We ran r2SCAN+rVV10 on trigonal PtS₃Se₃Sn₂ (P3m1) and found that its lowest zone-centre optic mode frequency (negative when imaginary) is 21.84 cm⁻¹.
We ran PET-OMat-S+D3(BJ) (machine-learned potential) on monoclinic O₈PtSSe (Cm) and found that its lowest zone-centre optic mode frequency (negative when imaginary) is 84.92 cm⁻¹.
When tetragonal GeS₂ (I4̄2d) (+2.4% biaxial strain in the (110) plane) is calculated with AM05, the lowest zone-centre optic mode frequency (negative when imaginary) is 82.20 cm⁻¹.
When orthorhombic AuCu₂Sn (Amm2) is calculated with PET-OMat-S (machine-learned potential), the lowest zone-centre optic mode frequency (negative when imaginary) is 24.63 cm⁻¹.
We ran PBEsol on monoclinic Li₂O₃Pt (C2/m) (at 5 GPa) and found that its lowest zone-centre optic mode frequency (negative when imaginary) is 155.3 cm⁻¹, its average high-frequency dielectric constant is 5.485 and its long-wavelength refractive index n_∞ averaged over polarisation directions is 2.342.
We ran PBEsol on orthorhombic Pt (Cmcm) and found that its lowest zone-centre optic mode frequency (negative when imaginary) is -46.85 cm⁻¹.
When tetragonal BrCl₅Cs₂Ge (I4mm) is calculated with HSE06, the lowest zone-centre optic mode frequency (negative when imaginary) is 40.75 cm⁻¹.
When 15R-SZn (R3m) (+1.5% biaxial strain in the (0001) plane) is calculated with PBEsol, the lowest zone-centre optic mode frequency (negative when imaginary) is 48.61 cm⁻¹.
When chalcopyrite AgGaTe₂ (+3.6% shear strain between [100] and [001]) is calculated with r2SCAN, the lowest zone-centre optic mode frequency (negative when imaginary) is 30.20 cm⁻¹.
We ran PBEsol on InAl4BiSb4 (Cm) and found that its lowest zone-centre optic mode frequency (negative when imaginary) is 39.37 cm⁻¹.
We ran r2SCAN on rhombohedral AlF₆Ga (R3̄) and found that its lowest zone-centre optic mode frequency (negative when imaginary) is 138.0 cm⁻¹, its average high-frequency dielectric constant is 2.068, its long-wavelength refractive index n_∞ averaged over polarisation directions is 1.438 and its refractive index difference n_e − n_o is 0.004.
When BaRh2GeAs (I4mm) is calculated with HISS+SOC, the lowest zone-centre optic mode frequency (negative when imaginary) is 81.20 cm⁻¹.